First-principles data

[HSE] V_O–2F complex near the Si₄O₅N₂/Si(001) interface, z = 1.5 Å into amorphous Si₄O₅N₂, with z = 0 at interface 1 (remark: one site in one model; not checked against measurements): energy released on binding 2 free F atoms at constant charge 0 = 9.89 eV, binding energy relative to 2 free F atoms (positive if bound), Fermi level at the VBM of Si = 9.89 eV, binding energy relative to 2 free F atoms (positive if bound), Fermi level at mid-gap of Si = 9.89 eV, energy to remove 2 F atoms to the free-atom limit, Fermi level at the bottom of the Si conduction band = 9.89 eV
[HSE] V_N carrying 2 extra F atoms near the Al₂SiO₅/GaN(0001) heterointerface, in the GaN, 1.5 Å away from interface 1 with Al₂SiO₅, gallium face (0001) (remark: one site in one model; not checked against measurements): dissociation energy into 2 free F atoms, Fermi level at the CBM of GaN = 8.41 eV